AlNbPd2 (#123)
functional: r2SCAN meta-GGA
compression modulus: 191 GPa